Calculated properties

- diamond cubic Si [Fd-3m], Au on Si's site next to interstitial Li, charge 0, spin 1, about C3v symmetry, nucleus: Si with 3 Si at 2.33 Å and 1 Au at 2.36 Å, 2.36 Å from the atom with the most spin: hybrid DFT (HSE06) (remark: the ground state is unsure; rough, as it's sensitive to the k-mesh; the isotropic part lacks core polarization) principal ²⁹Si hyperfine value (smallest in size) 16.8 MHz, principal ²⁹Si hyperfine value (middle in size) 16.8 MHz, principal ²⁹Si hyperfine value (largest in size) 19.4 MHz
- 4H-SiC, vanadium-for-silicon substitution next to a native carbon interstitial, 4H polytype, charge 0, spin 1/2, on the quasi-cubic site of Si, about Cs symmetry, nucleus: Si with 4 C at 1.84 to 1.90 Å, 3.13 Å from the atom with the most spin, mean of 2 alike: hybrid DFT (HSE06) (remark: the isotropic part lacks core polarization) principal ²⁹Si hyperfine value (smallest in size) -13.9 MHz, principal ²⁹Si hyperfine value (middle in size) -14.1 MHz, principal ²⁹Si hyperfine value (largest in size) -16.5 MHz